Computed values

Within DD-RSH-CAM, a bismuth-for-boron substitution (Bi_B) in c-BN is found to have a Bi–N nearest-neighbour bond length for charge +2 of 1.91 Å, an off-centre displacement of the Bi atom at charge +2 of 0.01 Å, a Bi–N nearest-neighbour bond length for charge +1 of 1.97 Å, an off-centre displacement of the Bi atom at charge +1 of 0.00 Å, a Bi–N nearest-neighbour bond length for charge 0 of 2.01 Å and an off-centre displacement of the Bi atom at charge 0 of 0.02 Å.